formula; space group; case; method; result
(10-10) rhombohedral ordered Hf0.5Zr0.5 surface; R-3m; 4.6-Å-thick slab; PBE; "mean distance to the nearest neighbour 2.982 Å; distance between the film's outermost nuclei 2.798 Å; shortest distance between two atoms 2.942 Å"
rhombohedral ordered In0.5Ga0.5S; R3m; freestanding sheet, layer count 4; PBE+D3(BJ); "mean distance to the nearest neighbour 2.442 Å; height between the outermost atoms 28.62 Å; mean spacing of the layers 7.894 Å"
(10-10) hexagonal CsZrBr3 surface; P6_3/mmc; 13.8-Å-thick slab; PBEsol; "mean distance to the nearest neighbour 2.927 Å; distance between the film's outermost nuclei 11.69 Å; shortest distance between two atoms 2.753 Å"
(001) monoclinic Ru2Ni2Cu surface; C2/m; 16.1-Å-thick slab; PBEsol; "mean distance to the nearest neighbour 2.475 Å; distance between the film's outermost nuclei 14.71 Å; shortest distance between two atoms 2.453 Å"